Formula & Symmetry & Case & Method & Remark & E$_a$(Ca, ∥ c, 300 °C) for net transport, non-tracer [eV] & lg D of Ca parallel to c at 100 °C, mass-transport diffusivity rather than tracer diffusivity, D in cm² s⁻¹ & lg D of Ca parallel to c at 300 °C, mass-transport diffusivity rather than tracer diffusivity, D in cm² s⁻¹ & lg D of Ca parallel to c at 400 °C, mass-transport diffusivity rather than tracer diffusivity, D in cm² s⁻¹ \\
\hline
CaSi$_2$ (calcium silicide) & R-3m, rhombohedral & 0.2 at% Ca above stoichiometry & PBEsol + transition-state theory with r2SCAN vibrations & the same calculation in r2SCAN missed its lab check on diffusion in compounds; a lower path may exist; may not be converged with the cell's size & 4.11 & -56.6 & -37.0 & -31.7 \\